Formula & Case & Functional & Remark & Result \\
\hline
P42/nmc Hf$_{0.5}$Zr$_{0.5}$O$_{2}$ containing 6.25 cation% Y, 3.12 cation% Ti and compensating vacancies on 1.56% of O sites & fully relaxed, single Zr$_{15}$Hf$_{14}$Y$_{2}$TiO$_{63}$ SQS & PBEsol & the same calculation in r2SCAN+rVV10 missed its lab check & orientationally averaged static dielectric constant, clamped cell 41.1; lowest principal low-frequency permittivity at constant strain, electronic plus ionic 22.9; intermediate principal clamped static permittivity ε^S 48.5; largest principal static dielectric constant at fixed strain 51.7 \\
scandium and phosphorus co-doped tetragonal-phase HfO$_{2}$ (P42/nmc), at 9.38% and 9.38% of cation sites, respectively & fully relaxed, single Hf$_{26}$Sc$_{3}$P$_{3}$O$_{64}$ SQS & r2SCAN+rVV10 & this method missed its lab check; the tetragonal cell is distorted, and is tetragonal only on average; the cell is held, and may deform if free & orientationally averaged static dielectric constant, clamped cell 32.0; lowest principal low-frequency permittivity at constant strain, electronic plus ionic 21.8; intermediate principal clamped static permittivity ε^S 31.4; largest principal static dielectric constant at fixed strain 42.9 \\
P21/c HfO$_{2}$ with 12.5% of the cations replaced by Dy, charge-balanced by O vacancies at 3.12% site concentration & fully relaxed, single Hf$_{28}$Dy$_{4}$O$_{62}$ SQS & LDA & - & orientationally averaged static dielectric constant, clamped cell 17.2; lowest principal low-frequency permittivity at constant strain, electronic plus ionic 14.8; intermediate principal clamped static permittivity ε^S 17.6; largest principal static dielectric constant at fixed strain 19.3 \\
ZrO$_{2}$ (polar orthorhombic, No. 29) doped with In and Ta on 3.12% and 3.12% of the cation sites respectively & fully relaxed, single Zr$_{30}$InTaO$_{64}$ SQS & HSE06 & - & orientationally averaged static dielectric constant, clamped cell 24.9; static dielectric constant along the long a axis at fixed strain 21.0; κ along b (static, fixed strain) 27.0; polar-axis (c) static dielectric constant, strain-clamped 26.6 \\
monoclinic (P21/c) HfO2 with Bi on 6.25% of the cation sites and compensating vacancies on 1.56% of the O sites & stress-free, one quasi-random Hf30Bi2O63 cell & r2SCAN+rVV10 & - & orientationally averaged static dielectric constant, clamped cell 18.2; lowest principal low-frequency permittivity at constant strain, electronic plus ionic 15.1; intermediate principal clamped static permittivity ε^S 19.1; largest principal static dielectric constant at fixed strain 20.2 \\
Ruddlesden-Popper Ca2TiO4 & (001) film at +2% biaxial strain, space group P42/ncm, the ideal Ruddlesden-Popper cell's axes a ≤ b, single domain at 0 K and fixed strain & r2SCAN+rVV10 with PBEsol's Born charges and ε∞ & this method missed its lab check & average total (electronic + ionic) dielectric constant 69.0; out-of-plane static κ 17.8; total (electronic + ionic) dielectric constant along a 94.6; static ε$_{r}$ along b 94.6; static relative permittivity along the c axis 17.8 \\
lanthanum and hydrogen co-doped monoclinic ZrO$_{2}$ (P21/c) with cation-site and anion-site dopant fractions of 6.25% and 3.12% respectively & fully relaxed, single Zr$_{30}$La$_{2}$O$_{62}$H$_{2}$ SQS & HSE06 & - & orientationally averaged static dielectric constant, clamped cell 20.0; lowest principal low-frequency permittivity at constant strain, electronic plus ionic 16.9; intermediate principal clamped static permittivity ε^S 20.9; largest principal static dielectric constant at fixed strain 22.2 \\
HfO$_{2}$:Ca (Pca2₁, 3.12% cation-site substitution, 1.56% of O sites vacant for charge balance) & fully relaxed, single Hf$_{31}$CaO$_{63}$ SQS & PBEsol & - & orientationally averaged static dielectric constant, clamped cell 22.2; static dielectric constant along the long a axis at fixed strain 19.9; κ along b (static, fixed strain) 23.9; polar-axis (c) static dielectric constant, strain-clamped 22.7 \\
TiO$_{2}$:Zn,Ta (rutile, 2 Zn_Ti + 4 Ta_Ti in 12 f.u.) & lowest arrangement found, stress-free, space group Cmm2, the ideal rutile cell's axes a ≤ b, single domain at 0 K and fixed strain & r2SCAN+rVV10 with PBEsol's Born charges and ε∞ & this method missed its lab check; undoped rutile TiO2 comes out much too soft & average total (electronic + ionic) dielectric constant 70.0; total (electronic + ionic) dielectric constant along a 79.4; static ε$_{r}$ along b 79.4; static relative permittivity along the c axis 51.4 \\
ZrO$_{2}$:Y,Nb (12.5 and 12.5 cat%, respectively) in the monoclinic P21/c phase & fully relaxed, single Zr$_{24}$Y$_{4}$Nb$_{4}$O$_{64}$ SQS & r2SCAN+rVV10 & - & orientationally averaged static dielectric constant, clamped cell 21.3; lowest principal low-frequency permittivity at constant strain, electronic plus ionic 16.9; intermediate principal clamped static permittivity ε^S 22.6; largest principal static dielectric constant at fixed strain 24.5 \\
P21/c ZrO$_{2}$ with 3.12% of the cations replaced by Mg, charge-balanced by O vacancies at 1.56% site concentration & lattice-matched to the polar phase's (001) plane under +1% biaxial strain, own minimum-energy orientation, cation disorder from a single Zr$_{31}$MgO$_{63}$ SQS & LDA & not checked against measurements & orientationally averaged static dielectric constant, clamped cell 19.6; ε$_{⊥}$ at constant strain (long axis ∥ film normal, twofold axis in the film plane) 16.2; tr(ε$_{∞}$)/3 5.23; lowest principal low-frequency permittivity at constant strain, electronic plus ionic 16.1; intermediate principal clamped static permittivity ε^S 21.0; largest principal static dielectric constant at fixed strain 21.6 \\
polar orthorhombic (Pca21) Hf0.5Zr0.5O2 with Y on 6.25% of the cation sites and compensating vacancies on 1.56% of the O sites & (001) film at +1% biaxial strain, one quasi-random Hf15Zr15Y2O63 cell & r2SCAN+rVV10 & not checked against measurements & orientationally averaged static dielectric constant, clamped cell 23.8; κ along the surface normal of the film (static, fixed strain) 25.3; tr(ε$_{∞}$)/3 4.81; static dielectric constant along the long a axis at fixed strain 20.5; κ along b (static, fixed strain) 25.6; polar-axis (c) static dielectric constant, strain-clamped 25.3 \\
cation–anion codoped Pca2₁ HfO$_{2}$ (Y on 12.5% of cation sites, F on 6.25% of anion sites) & fully relaxed, single Hf$_{28}$Y$_{4}$O$_{60}$F$_{4}$ SQS & r2SCAN+rVV10 & - & orientationally averaged static dielectric constant, clamped cell 20.1; static dielectric constant along the long a axis at fixed strain 18.3; κ along b (static, fixed strain) 20.9; polar-axis (c) static dielectric constant, strain-clamped 21.0 \\
Pb-doped tetragonal (P42/nmc) ZrO$_{2}$ with Pb on 6.25% of cation sites and compensating vacancies on 3.12% of O sites & fully relaxed, single Zr$_{30}$Pb$_{2}$O$_{62}$ SQS & PBEsol & the same calculation in r2SCAN+rVV10 missed its lab check; the tetragonal cell is distorted, and is tetragonal only on average & orientationally averaged static dielectric constant, clamped cell 39.1; lowest principal low-frequency permittivity at constant strain, electronic plus ionic 34.2; intermediate principal clamped static permittivity ε^S 35.2; largest principal static dielectric constant at fixed strain 47.8 \\
HfO$_{2}$:Yb (Pca2₁, 6.25% cation-site substitution, 1.56% of O sites vacant for charge balance) & fully relaxed, single Hf$_{30}$Yb$_{2}$O$_{63}$ SQS & LDA & - & orientationally averaged static dielectric constant, clamped cell 21.0; static dielectric constant along the long a axis at fixed strain 18.7; κ along b (static, fixed strain) 22.7; polar-axis (c) static dielectric constant, strain-clamped 21.4 \\
polar orthorhombic (Pca21) ZrO2 with Y on 12.5% of the cation sites and F on 6.25% of the anion sites & stress-free, one quasi-random Zr28Y4O60F4 cell & PBEsol & - & orientationally averaged static dielectric constant, clamped cell 25.0; static dielectric constant along the long a axis at fixed strain 21.8; κ along b (static, fixed strain) 26.5; polar-axis (c) static dielectric constant, strain-clamped 26.8 \\
ZrO$_{2}$:Ga (Pca2₁, 6.25% cation-site substitution, 1.56% of O sites vacant for charge balance) & (001) film, in-plane biaxial strain +1%, a single quasi-random Zr$_{30}$Ga$_{2}$O$_{63}$ configuration & PBEsol & not checked against measurements & orientationally averaged static dielectric constant, clamped cell 30.0; κ along the surface normal of the film (static, fixed strain) 35.5; tr(ε$_{∞}$)/3 5.43; static dielectric constant along the long a axis at fixed strain 22.9; κ along b (static, fixed strain) 31.5; polar-axis (c) static dielectric constant, strain-clamped 35.5 \\
Ruddlesden-Popper-type Sr$_{3}$Ti$_{2}$O$_{7}$ with 1 K and 1 Ta substituting for Sr and Ti, respectively, per 2 formula units & lowest arrangement found, stress-free, space group C2, the ideal Ruddlesden-Popper cell's axes a ≤ b, single domain at 0 K and fixed strain & LDA & the same calculation in r2SCAN+rVV10 missed its lab check; the cell is polar, so this may be a frozen ferroelectric's response; its symmetry isn't settled & average total (electronic + ionic) dielectric constant 87.3; total (electronic + ionic) dielectric constant along a 116; static ε$_{r}$ along b 125; static relative permittivity along the c axis 20.8 \\
Ca-doped tetragonal (P42/nmc) Hf$_{0.5}$Zr$_{0.5}$O$_{2}$ with Ca on 3.12% of cation sites and compensating vacancies on 1.56% of O sites & lattice-matched to the polar phase's (001) plane under 0% biaxial strain, own minimum-energy orientation, cation disorder from a single Zr$_{16}$Hf$_{15}$CaO$_{63}$ SQS & r2SCAN+rVV10 & this method missed its lab check; functionals disagree widely & orientationally averaged static dielectric constant, clamped cell 63.1; static permittivity normal to the film at fixed strain, with its fourfold axis in the film's plane 83.5; lowest principal low-frequency permittivity at constant strain, electronic plus ionic 19.0; intermediate principal clamped static permittivity ε^S 83.4; largest principal static dielectric constant at fixed strain 87.0 \\
P21/c ZrO$_{2}$ with 12.5% of the cations replaced by Er, charge-balanced by O vacancies at 3.12% site concentration & fully relaxed, single Zr$_{28}$Er$_{4}$O$_{62}$ SQS & LDA & - & orientationally averaged static dielectric constant, clamped cell 18.9; lowest principal low-frequency permittivity at constant strain, electronic plus ionic 16.3; intermediate principal clamped static permittivity ε^S 19.3; largest principal static dielectric constant at fixed strain 21.1 \\
HfO$_{2}$ in the monoclinic P21/c phase with cation-site fractions of 12.5% Al and 6.25% Ce and a compensating O-site vacancy fraction of 3.12% & fully relaxed, single Hf$_{26}$Al$_{4}$Ce$_{2}$O$_{62}$ SQS & LDA & - & orientationally averaged static dielectric constant, clamped cell 18.6; lowest principal low-frequency permittivity at constant strain, electronic plus ionic 15.9; intermediate principal clamped static permittivity ε^S 18.6; largest principal static dielectric constant at fixed strain 21.4 \\
La-doped anatase TiO$_{2}$ with 2 La substituting for Ti and 1 oxygen vacancy per 8 formula units & minimum-energy configuration among those examined, no residual stress, sp. gr. P1, anatase parent-cell axes (a ≤ b), monodomain at constant strain and 0 K & LDA & the same calculation in r2SCAN+rVV10 missed its lab check; the anatase cell is probably only metastable; the anatase cell is partly reconstructed & average total (electronic + ionic) dielectric constant 18.4; total (electronic + ionic) dielectric constant along a 23.1; static ε$_{r}$ along b 16.7; static relative permittivity along the c axis 15.2 \\
TiO$_{2}$/SiO$_{2}$ superlattice (rutile phase, (101) stacking) & single-domain P21/c phase at 0 K, repeating sequence of 2 and 2 cation layers, strain clamped at the stress-free state, undistorted rutile axes & r2SCAN+rVV10 with PBEsol's Born charges and ε∞ & this method missed its lab check; undoped rutile TiO2 comes out much too soft & average total (electronic + ionic) dielectric constant 31.1; cross-plane static dielectric constant κ 23.9; total (electronic + ionic) dielectric constant along a 30.0; static ε$_{r}$ along b 41.2; static relative permittivity along the c axis 22.0 \\
tetragonal (P42/nmc) Hf0.5Zr0.5O2 with Ba on 3.12% of the cation sites and compensating vacancies on 1.56% of the O sites & clamped to the polar phase's (001) plane at -2% biaxial strain, in its own lowest orientation, one quasi-random Zr16Hf15BaO63 cell & PBEsol & the same calculation in r2SCAN+rVV10 missed its lab check; the tetragonal cell is distorted, and is tetragonal only on average & orientationally averaged static dielectric constant, clamped cell 32.5; static ε$_{33}$^S/ε$_{0}$ (axis 3 along both the film normal and the fourfold axis) 26.8; lowest principal low-frequency permittivity at constant strain, electronic plus ionic 26.5; intermediate principal clamped static permittivity ε^S 31.7; largest principal static dielectric constant at fixed strain 39.3 \\